Computed values

CaAg$_2$Sn in P4/mmm was studied in PET-OMat-S (machine-learned potential), where its formation energy per atom equals -0.3 eV per atom.